compound & system & functional & remark & result \\
\hline
4-layer stack of InSe in AbbA CaaC AbbA BccB stacking & stacking sequence read from the bottom up, capital letters denote anions & HSE06 on r2SCAN+rVV10 geometries & not checked against measurements & calculated E$_{g}$ 1.51 eV \\
wurtzite GaN with Ca on 6.25% of the cation sites and compensating vacancies on 2.08% of the N sites & stress-free, one quasi-random Ga45Ca3N47 cell, uniform polarization reversal through the layered hexagonal structure & HSE06 on r2SCAN+rVV10 geometries & - & calculated E$_{g}$ (at the transition state) 1.63 eV \\
defective TiO$_{2}$ (structure type α-PbO$_{2}$) with 1 O missing and 2 Ti substituted by Lu in 16 f.u. & stress-free P1 structure, lowest-energy arrangement identified & HSE06 on r2SCAN+rVV10 geometries & not checked against measurements; the α-PbO2-type cell is partly reconstructed; the α-PbO2-type cell's phonons weren't tested; 4f levels left out & calculated E$_{g}$ 4.18 eV \\
wurtzite GaN doped with 8.33% Lu on the cation sites & biaxially strained (+1%) (0001) film, single Ga$_{44}$Lu$_{4}$N$_{48}$ SQS, coherent polarization reversal through the layered hexagonal phase & HSE06 on r2SCAN+rVV10 geometries & - & calculated E$_{g}$ (at the transition state) 2.93 eV \\
monoclinic (P21/c) HfO2 with Mn on 6.25% of the cation sites and compensating vacancies on 3.12% of the O sites & stress-free, one quasi-random Hf30Mn2O62 cell & HSE06 on r2SCAN+rVV10 geometries & not checked against measurements & calculated E$_{g}$ (counting any defect levels) 3.39 eV \\
P21/c monoclinic phase of Hf$_{0.5}$Zr$_{0.5}$O$_{2}$ with Ga dopants at 12.5% of cation sites and charge-neutralizing O vacancies at 3.12% of sites & in-plane lattice fixed to the polar phase's (111) plane at +2% biaxial strain, most stable orientation of this phase, one Hf$_{14}$Zr$_{14}$Ga$_{4}$O$_{62}$ special quasirandom structure & HSE06 on r2SCAN+rVV10 geometries & not checked against measurements & calculated E$_{g}$ (counting any defect levels) 5.16 eV \\
polar orthorhombic (Pca21) ZrO2 with Lu on 12.5% of the cation sites and Nb on 12.5% of the cation sites & stress-free, one quasi-random Zr24Lu4Nb4O64 cell & HSE06 on r2SCAN+rVV10 geometries & not checked against measurements & calculated E$_{g}$ (counting any defect levels) 4.56 eV \\
wurtzite AlN with Lu on 41.7% of the cation sites & stress-free, one quasi-random Al28Lu20N48 cell & HSE06 & this method missed its lab check & calculated E$_{g}$ (counting any defect levels) 3.97 eV \\
Al+Ta co-substituted ZrO$_{2}$ with the tetragonal P42/nmc structure (cation-site fractions: 6.25% Al, 6.25% Ta) & in-plane lattice fixed to the polar phase's (001) plane at +2% biaxial strain, most stable orientation of this phase, one Zr$_{28}$Al$_{2}$Ta$_{2}$O$_{64}$ special quasirandom structure & LDA & not checked against measurements; the tetragonal cell is distorted, and is tetragonal only on average & calculated E$_{g}$ (counting any defect levels) 3.79 eV \\
antipolar orthorhombic (Pbca) HfO2 with Ti on 6.25% of the cation sites & clamped to the polar phase's (111) plane at -1% biaxial strain, in its own lowest orientation, one quasi-random Hf30Ti2O64 cell & r2SCAN+rVV10 & not checked against measurements & calculated E$_{g}$ (counting any defect levels) 3.47 eV \\
polar orthorhombic (Pca21) HfO2 with Y on 6.25% of the cation sites and F on 3.12% of the anion sites & stress-free, one quasi-random Hf30Y2O62F2 cell, uniform polarization reversal through the tetragonal structure & HSE06 on r2SCAN+rVV10 geometries & the tetragonal structure is distorted & calculated E$_{g}$ (at the transition state) 6.29 eV \\
wurtzite AlN with 41.7% Sc on the cation sublattice, the Sc atoms occupying only every other basal plane & relaxed lattice, Al$_{28}$Sc$_{20}$N$_{48}$ simulation cell & HSE06 & this method missed its lab check & calculated E$_{g}$ (counting any defect levels) 4.62 eV \\
α-PbO2-type TiO2 with 2 Er for Ti and 1 O vacancy in 8 formula units & lowest arrangement found, stress-free, space group P1 & HSE06 on r2SCAN+rVV10 geometries & not checked against measurements; the α-PbO2-type cell is probably only metastable; the α-PbO2-type cell is partly reconstructed; the α-PbO2-type cell's phonons weren't tested; 4f levels left out & calculated E$_{g}$ 4.47 eV \\
Hf/C co-substituted wurtzite Al$_{0.75}$Sc$_{0.25}$N (8.33% of cation sites Hf, 8.33% of anion sites C) & fully relaxed Al$_{32}$Sc$_{12}$Hf$_{4}$C$_{4}$N$_{44}$ supercell, one special quasi-random structure & HSE06 on r2SCAN+rVV10 geometries & this method missed its lab check & calculated E$_{g}$ (counting any defect levels) 3.46 eV \\
monoclinic (P21/c) Hf0.5Zr0.5O2 with Sc on 12.5% of the cation sites and compensating vacancies on 3.12% of the O sites & clamped to the polar phase's (001) plane at 0% biaxial strain, in its own lowest orientation, one quasi-random Hf14Zr14Sc4O62 cell & HSE06 on r2SCAN+rVV10 geometries & not checked against measurements & calculated E$_{g}$ (counting any defect levels) 5.08 eV \\
nonpolar orthorhombic Pbcn polymorph of HfO$_{2}$ & lattice-matched to the polar phase's (111) plane under +2% biaxial strain, in its own preferred orientation by energy & HSE06 on r2SCAN+rVV10 geometries & not checked against measurements & calculated E$_{g}$ 6.48 eV \\
yttrium- and gadolinium-doped Pca2_1 HfO$_{2}$ with the two dopants on 3.12% and 3.12% of the cation sites respectively and 1.56% of the O sites vacant for charge compensation & fully relaxed Hf$_{30}$YGdO$_{63}$ supercell, one special quasi-random structure & r2SCAN+rVV10 & not checked against measurements; 4f levels left out & calculated E$_{g}$ (counting any defect levels) 3.80 eV \\
Hf$_{0.5}$Zr$_{0.5}$O$_{2}$ in the antipolar Pbca phase with Al substituting on 6.25% of cation sites and O-site vacancies on 1.56% (compensating) plus 1.56% (uncompensated) of O sites & fully relaxed Hf$_{15}$Zr$_{15}$Al$_{2}$O$_{62}$ supercell, one special quasi-random structure & GGA-PBEsol & not checked against measurements & calculated E$_{g}$ (counting any defect levels) 1.32 eV \\
rocksalt-structured AlN with 25% of its cation sites taken by Zn and 25% by Hf & fully relaxed Al$_{24}$Zn$_{12}$Hf$_{12}$N$_{48}$ supercell, one special quasi-random structure & HSE06 on r2SCAN+rVV10 geometries & this method missed its lab check & calculated E$_{g}$ (counting any defect levels) 2.72 eV \\
tetragonal (P42/nmc) Hf$_{0.5}$Zr$_{0.5}$O$_{2}$ doped with Y on 6.25% of the cation sites, with compensating vacancies on 1.56% and uncompensated vacancies on 3.12% of the O sites & fully relaxed Hf$_{15}$Zr$_{15}$Y$_{2}$O$_{61}$ supercell, one special quasi-random structure & GGA-PBEsol & not checked against measurements & calculated E$_{g}$ (counting any defect levels) 0.94 eV \\
4-layer WS$_{2}$ van der Waals homostructure in AbA-CaC-AcA-CaC registry & stacking sequence read from the bottom up, capital letters denote anions & optB86b-vdW & not checked against measurements & calculated E$_{g}$ 1.14 eV \\
wurtzite Zn0.67Mg0.33O with Y on 8.33% of the cation sites and compensating vacancies on 4.17% of the cation sites & stress-free, one quasi-random Zn26Mg16Y4O48 cell & HSE06 & this method missed its lab check & calculated E$_{g}$ (counting any defect levels) 3.10 eV \\
P21/c monoclinic phase of Hf$_{0.5}$Zr$_{0.5}$O$_{2}$ with Gd dopants at 12.5% of cation sites and charge-neutralizing O vacancies at 3.12% of sites & fully relaxed Hf$_{14}$Zr$_{14}$Gd$_{4}$O$_{62}$ supercell, one special quasi-random structure & r2SCAN+rVV10 & not checked against measurements; 4f levels left out & calculated E$_{g}$ (counting any defect levels) 4.09 eV \\
180° domain wall parallel to (10$\bar{1}$0) in GaN (wurtzite, P6_3mc) & IDB* (zigzag) inversion domain wall, biaxial strain +5% normal to the polar axis & HSE06 on r2SCAN+rVV10 geometries & not checked against measurements; small changes of the gap are unreliable & calculated E$_{g}$ (of a single domain, on the supercell's k-mesh) 2.51 eV; calculated E$_{g}$ (with the walls, on the supercell's k-mesh) 2.47 eV; valence band maximum relative to that of a single domain 0.03 eV; CBO relative to a single domain -0.01 eV \\
P21/c monoclinic phase of ZrO$_{2}$ with Mg dopants on 3.12% of cation sites and Ta co-dopants on 6.25% & fully relaxed Zr$_{29}$Ta$_{2}$MgO$_{64}$ supercell, one special quasi-random structure & r²SCAN & not checked against measurements & calculated E$_{g}$ (counting any defect levels) 3.98 eV \\
perovskite SrTiO$_{3}$:Zr (1 Zr_Ti per 4 f.u.) & P1 phase, (111) film, biaxial strain of +2% & HSE06 on r2SCAN+rVV10 geometries & not checked against measurements; for one orientation of the dopants & calculated E$_{g}$ 4.03 eV \\
180° domain wall parallel to (10$\bar{1}$0) in AgI (wurtzite, P6_3mc) & IDB* (zigzag) inversion domain wall, biaxial strain +3% normal to the polar axis & r2SCAN+rVV10 & not checked against measurements; small changes of the gap are unreliable & calculated E$_{g}$ (of a single domain, on the supercell's k-mesh) 1.82 eV; calculated E$_{g}$ (with the walls, on the supercell's k-mesh) 1.79 eV; valence band maximum relative to that of a single domain -0.03 eV; CBO relative to a single domain -0.06 eV \\
monoclinic (P21/c) ZrO$_{2}$ where Y and Ce occupy 12.5% and 6.25% of the cation sites and compensating vacancies occupy 3.12% of the O sites & fully relaxed Zr$_{26}$Y$_{4}$Ce$_{2}$O$_{62}$ supercell, one special quasi-random structure & HSE06 & not checked against measurements & calculated E$_{g}$ (counting any defect levels) 3.99 eV \\
wurtzite GaN doped with 16.7% B on the cation sites & biaxially strained (-1%) (0001) film, single Ga$_{40}$B$_{8}$N$_{48}$ SQS, coherent polarization reversal through the layered hexagonal phase & HSE06 on r2SCAN+rVV10 geometries & - & calculated E$_{g}$ (at the transition state) 3.37 eV \\
perovskite SrTiO3 with 4 Ba for Sr in 8 formula units & one quasi-random cell, (001) film clamped to the lattice of LaNiO3, space group P42mc & HSE06 on r2SCAN+rVV10 geometries & not checked against measurements; functionals give different forms of the perovskite cell; for one orientation of the dopants & calculated E$_{g}$ 3.53 eV \\
layered hexagonal (held flat) AlN with Ca on 8.33% of the cation sites and Si on 8.33% of the cation sites & clamped to the wurtzite phase's (0001) plane at +2% biaxial strain, one quasi-random Al40Ca4Si4N48 cell & GGA-PBEsol & the same calculation in HSE06 missed its lab check & calculated E$_{g}$ (counting any defect levels) 2.90 eV \\
wurtzite AlN with Sc on 33.3% of the cation sites, with the dopants filling whole columns along c & stress-free, Al32Sc16N48 cell, uniform polarization reversal through the layered hexagonal structure & HSE06 on r2SCAN+rVV10 geometries & - & calculated E$_{g}$ (at the transition state) 2.56 eV \\